Within r2SCAN, Ir₂Ti₃W₃ (Pmm2) is found to have a lattice constant a of 4.936 angstrom, a cell parameter along the b axis of 5.041 angstrom, a unit-cell edge length c of 4.975 angstrom, a volumetric mass density of 14.48 g cm⁻³, a mean nearest-neighbour distance of 2.549 angstrom and a shortest bond length from Ti to its first coordination sphere of 2.452 angstrom.